Simulation summary

crystal	case	functional	remark	mean travel of the anions relative to the cations [Å]	effective charge of an anion over its travel [e]
polar orthorhombic HfO2 (space group 29) with cation-site La at 12.5% and compensating O vacancies on 3.12% of the O sublattice	fully relaxed, one Hf28La4O62 SQS, uniform shift-across (SA) switching path through Pbcm, O passing through the cation planes	r²SCAN+rVV10	includes an atom's hop to another site	0.816	-2.02
polar orthorhombic ZrO2 (space group 29) with cation-site Ca at 3.12% and compensating O vacancies on 1.56% of the O sublattice	biaxially strained (+2%) (111) film, single Zr31CaO63 SQS, coherent polarization reversal through the tetragonal structure	r²SCAN+rVV10	-	0.473	-1.97
polar orthorhombic Hf0.5Zr0.5O2 (space group 29) with cation-site Ni at 6.25% and compensating O vacancies on 3.12% of the O sublattice	fully relaxed, one Hf15Zr15Ni2O62 SQS, uniform shift-across (SA) switching path through Pbcm, O passing through the cation planes	r²SCAN+rVV10	-	0.757	-1.99
polar orthorhombic (Pca21) HfO2 with Sn on 3.12% of the cation sites	stress-free, single Hf31SnO64 special quasirandom structure, collective polarization reversal through the nonpolar tetragonal intermediate	r²SCAN+rVV10	-	0.568	-1.94
wurtzite GaN with Mg on 8.33% of the cation sites and Hf on 8.33% of the cation sites	stress-free, one quasi-random Ga40Mg4Hf4N48 cell, uniform polarization reversal through the layered hexagonal structure	r²SCAN+rVV10	-	1.238	-2.99
polar orthorhombic ZrO2 (space group 29) with cation-site Al at 12.5% and compensating O vacancies on 3.12% of the O sublattice	fully relaxed, one Zr28Al4O62 SQS, uniform shift-across (SA) switching path through Pbcm, O passing through the cation planes	r²SCAN+rVV10	the polar phase is strongly distorted	0.858	-2.01
polar orthorhombic (Pca21) ZrO2 with Y on 12.5% of the cation sites and compensating vacancies on 3.12% of the O sites, with the dopants filling adjacent cation planes in turn, normal to the polar phase's a axis	stress-free, Zr28Y4O62 cell, uniform polarization reversal with oxygen crossing the cation planes, through Pbcm	r²SCAN+rVV10	the polar phase is strongly distorted; includes an atom's hop to another site	0.755	-2.00
Mo-doped polar orthorhombic (Pca2_1) HfO2 with Mo on 6.25% of the cation sites and compensating vacancies on 3.12% of the cation sites	stress-free, one SQS (Hf29Mo2O64), homogeneous switching, polar layers become spacers and spacers become polar	r²SCAN+rVV10	-	0.589	-1.96
Gd,F-codoped polar orthorhombic Hf0.5Zr0.5O2 (Pca2₁) with Gd on 6.25% of cation sites and F on 3.12% of anion sites	stress-free, one SQS (Hf15Zr15Gd2O62F2), homogeneous switching, polar layers become spacers and spacers become polar	r²SCAN+rVV10	-	0.563	-1.92
polar orthorhombic (Pca21) HfO2 with Nd on 6.25% of the cation sites and compensating vacancies on 1.56% of the O sites	stress-free, one quasi-random Hf30Nd2O63 cell, uniform polarization reversal with oxygen crossing the cation planes, through Pbcm	r²SCAN+rVV10	-	0.696	-2.04
polar orthorhombic Hf0.5Zr0.5O2 (space group 29) with cation-site Fe at 18.8% and compensating O vacancies on 4.69% of the O sublattice	fully relaxed, one Hf13Zr13Fe6O61 SQS, uniform shift-across (SA) switching path through Pbcm, O passing through the cation planes	r²SCAN+rVV10	an electronic state is unsure	0.774	-2.02
polar orthorhombic Hf0.5Zr0.5O2 (space group 29) with cation-site Gd at 6.25% and compensating O vacancies on 1.56% of the O sublattice	biaxially strained (0%) (001) film, single Hf15Zr15Gd2O63 SQS, coherent polarization reversal through the tetragonal structure	r²SCAN+rVV10	-	0.533	-1.96
polar orthorhombic HfO2 (space group 29) with cation-site Ba at 3.12% and compensating O vacancies on 1.56% of the O sublattice	(001) film, -3% biaxial strain, Hf31BaO63 SQS cell, homogeneous polarization switching with polar and spacer layers interchanged	r²SCAN+rVV10	-	0.585	-2.05
polar orthorhombic HfO2 (space group 29) with cation-site Co at 3.12% and compensating O vacancies on 1.56% of the O sublattice	fully relaxed, one Hf31CoO63 SQS, uniform shift-across (SA) switching path through Pbcm, O passing through the cation planes	r²SCAN+rVV10	-	0.693	-2.02
noncentrosymmetric orthorhombic Pca2₁ polymorph of HfO2	(001) film, biaxial strain ε = -3%, uniform switching, tetragonal pathway	r²SCAN+rVV10	-	0.616	-2.05
polar orthorhombic (Pca21) Hf0.5Zr0.5O2 with Gd on 12.5% of the cation sites and Ta on 12.5% of the cation sites	stress-free, one quasi-random Hf12Zr12Gd4Ta4O64 cell, uniform polarization reversal with the polar and spacer layers swapping roles	r²SCAN+rVV10	-	0.569	-1.96